Hf<sub>2</sub>VAl (space group P4/mmm), on the lattice of Hf2VIn by PBEsol+SOC -> DOS within ~0.2 eV of E<sub>F</sub> 1.117 states/eV per atom, highest spin magnetic moment among all atomic sites 0.979 Bohr magnetons, max. abs. orbital moment on a single atom 0.099 Bohr magnetons
AuGe<sub>4</sub> (space group Ccce) by GGA-PBEsol -> DOS within ~0.2 eV of E<sub>F</sub> 0.381 states/eV per atom
BaSr2Ca3 (space group P4/mmm), +2% biaxial strain in the (100) plane, other dimensions held by GGA-PBEsol -> DOS within ~0.2 eV of E<sub>F</sub> 1.501 states/eV per atom, strain energy 3.323 meV atom⁻¹, average in-plane stress (tensile positive) 0.524 GPa
GdCu2 (space group Imma), +3% biaxial strain in the (001) plane, other dimensions held by HSE -> DOS within ~0.2 eV of E<sub>F</sub> 0.552 states/eV per atom, electron spin polarization in an energy window around E<sub>F</sub> 9.61 %, highest spin magnetic moment among all atomic sites 7.196 Bohr magnetons
Zr<sub>3</sub>Te<sub>2</sub> (space group I4/mmm), -3% biaxial strain in the (001) plane by rev-vdW-DF2 -> DOS within ~0.2 eV of E<sub>F</sub> 0.604 states/eV per atom, strain energy 27.27 meV atom⁻¹, average in-plane stress (tensile positive) -5.936 GPa
Nb<sub>6</sub>Sn<sub>2</sub>As (space group P-62m) by GGA-PBEsol -> DOS within ~0.2 eV of E<sub>F</sub> 0.898 states/eV per atom, Hill-averaged shear modulus G<sub>H</sub> 62.84 GPa, aggregate Young's modulus Y (VRH) 167.8 GPa, c<sub>11</sub> 259.9 GPa, c<sub>12</sub> 145.1 GPa, c<sub>13</sub> 121.9 GPa
Pt2RhCo4Ni (space group P4/mmm) by HSE -> DOS within ~0.2 eV of E<sub>F</sub> 0.284 states/eV per atom, electron spin polarization in an energy window around E<sub>F</sub> -22.77 %, highest spin magnetic moment among all atomic sites 2.300 Bohr magnetons
SrLaPt<sub>2</sub>P<sub>2</sub> (space group P-3m1), +2% biaxial strain in the (0001) plane, other dimensions held by rev-vdW-DF2 -> DOS within ~0.2 eV of E<sub>F</sub> 0.232 states/eV per atom
Mo<sub>5</sub>Ni<sub>4</sub> (space group I4/mmm) by GGA-PBEsol -> DOS within ~0.2 eV of E<sub>F</sub> 0.894 states/eV per atom
L12 VPd<sub>3</sub>, +4.5% uniaxial strain along [001] by DFT-LDA -> DOS within ~0.2 eV of E<sub>F</sub> 1.224 states/eV per atom, ⟨v<sub>F</sub>⟩ 2.009 10⁵ m/s, electron spin polarization in an energy window around E<sub>F</sub> 88.02 %, highest spin magnetic moment among all atomic sites 1.246 Bohr magnetons
CaSi2 (space group P42/mnm) by GGA-PBEsol -> DOS within ~0.2 eV of E<sub>F</sub> 0.361 states/eV per atom
Zr<sub>2</sub>S<sub>3</sub>Se (space group Fmm2), at 8 GPa by rVV10 -> DOS within ~0.2 eV of E<sub>F</sub> 0.448 states/eV per atom
RhIn (space group C2/m) by WC -> DOS within ~0.2 eV of E<sub>F</sub> 0.554 states/eV per atom, ⟨v<sub>F</sub>⟩ 4.984 10⁵ m/s
YSc<sub>2</sub>InN (space group P4/mmm), +3% biaxial strain in the (100) plane, other dimensions held by DFT-LDA -> DOS within ~0.2 eV of E<sub>F</sub> 0.529 states/eV per atom
B2 TiRu, +2.25% shear strain between [110] and [001] by vdW-DF3-opt2 -> DOS within ~0.2 eV of E<sub>F</sub> 0.261 states/eV per atom, ⟨v<sub>F</sub>⟩ 7.185 10⁵ m/s, strain energy 1.957 meV atom⁻¹, shearing stress (τ) 1.967 GPa
HfVSb (space group I4/mmm) by GGA-PBEsol -> DOS within ~0.2 eV of E<sub>F</sub> 0.555 states/eV per atom, Hill-averaged shear modulus G<sub>H</sub> 45.07 GPa, aggregate Young's modulus Y (VRH) 121.8 GPa, c<sub>11</sub> 157.2 GPa, c<sub>12</sub> 113.2 GPa, c<sub>13</sub> 114.5 GPa